Calculated properties

ordered In0.4Ga0.6Sb (No. 160) was studied in DFT (PBEsol), where its elastic Debye temperature equals 221.6 K.
Within DFT (PBEsol), PoGa2Se4 (No. 87) is found to have an elastic Debye temperature of 200.3 K.
Within MACE-MPA-0 (machine-learned potential), InGa6P7 (No. 44) is found to have an elastic Debye temperature of 373.0 K.
Within DFT (PBEsol), ordered AlZr0.5Ti0.5 (No. 99) is found to have an elastic Debye temperature of 366.2 K.